{"formula": "La2Rh4Ge3Bi", "sg": "P-4m2", "xc": "r2SCAN", "spectral width of the indefinite-permittivity range [eV]": 0.00, "average interband ε₂ between 800 and 2500 nm": 35}
{"formula": "orthorhombic SrAgAl3", "sg": "Cmcm", "xc": "r2SCAN", "spectral width of the indefinite-permittivity range [eV]": 0.00, "average interband ε₂ between 800 and 2500 nm": 36}
{"formula": "trigonal Sc2Pd4In3", "sg": "P-3m1", "xc": "r2SCAN", "spectral width of the indefinite-permittivity range [eV]": 0.00, "average interband ε₂ between 800 and 2500 nm": 28}
{"formula": "LiTa3B8", "sg": "P6/mmm", "xc": "r2SCAN", "spectral width of the indefinite-permittivity range [eV]": 0.41, "average interband ε₂ between 800 and 2500 nm": 32}
{"formula": "tetragonal Zr3Mn2Cu", "sg": "P4/mmm", "xc": "r2SCAN", "spectral width of the indefinite-permittivity range [eV]": 0.00, "average interband ε₂ between 800 and 2500 nm": 36}
{"formula": "tetragonal PdAu5Zn8", "sg": "I-4", "xc": "r2SCAN", "spectral width of the indefinite-permittivity range [eV]": 0.00, "average interband ε₂ between 800 and 2500 nm": 74}
{"formula": "CrB-type vanadium monoboride", "xc": "r2SCAN", "spectral width of the indefinite-permittivity range [eV]": 0.00, "average interband ε₂ between 800 and 2500 nm": 41}
{"formula": "tetragonal AgAl2", "sg": "P4/nmm", "xc": "r2SCAN", "spectral width of the indefinite-permittivity range [eV]": 0.00, "average interband ε₂ between 800 and 2500 nm": 56}